We ran HSE06 on an Al atom (bonded to 5 O at 1.76 to 2.04 Å; 2.2 Å from the defect's centre; 2.5 Å into the amorphous Al2O3 from the interface) at an O vacancy (charge +2; 1.9 Å into the amorphous Al2O3 from the interface) in a stack of amorphous InGa3Zn2O8 with an amorphous Al2O3 overlayer (remark: one small model of the interface) and found that its IAO atomic charge of aluminum in the electronic ground state is 1.32 e.
We ran HSE06 on an Al atom (bonded to 3 O at 1.72 to 1.87 Å and 1 N at 1.82 Å; bonded to the added N; 2.0 Å into the amorphous Al2O3 from the interface) at an O vacancy with added N (charge -1; 1.8 Å into the amorphous Al2O3 from the interface) in a stack of amorphous InGaZnO4 with an amorphous Al2O3 overlayer (remark: one small model of the interface) and found that its IAO atomic charge of aluminum in the electronic ground state is 1.26 e.